According to r2SCAN+U, cubic perovskite CoTlF3 has a highest mode slope of 13.0 cm-1/GPa, a highest mode Gruneisen parameter of 2.94, a least Gruneisen parameter of modes from 50 cm-1 of -0.11 and a bulk modulus of 85 GPa.
According to r2SCAN+rVV10, Sb2OSeS (C2/m) has a highest mode slope of 5.9 cm-1/GPa, a highest mode Gruneisen parameter of 0.26, a least Gruneisen parameter of modes from 50 cm-1 of -0.3 and a bulk modulus of 27 GPa.